Calculated properties

With r2SCAN+rVV10, we obtain for the reaction Si2H6(g) → SiH3* + SiH3* (dissociative adsorption; SiH3 goes to the In atom and SiH3 to the P atom) at two top atoms that face each other across a trough (bare In and bare P) on clean InP(110) slab (1.47 nm² cell) (remark: charges from the smooth valence density) a net Bader charge of the reacting In at the TS of 0.86 e and a net Bader charge of the reacting P at the TS of -0.94 e.